DFT results

elementary step CH3C(C)O* + O* → CH2C(C)O* + OH* on Mo(110); RPBE//rev-vdW-DF2; barrier height from the separately adsorbed reactants 1.64 eV
elementary step CCHCH2CCCH2CH2CHO* + O* → CCHCH2CCCH2CH2CO* + OH* on Ru(0001); r2SCAN+rVV10//rev-vdW-DF2 (remark: the same calculation in rev-vdW-DF2 missed its lab check; a lower path, on which other bonds change too, may exist); barrier height from the separately adsorbed reactants 1.78 eV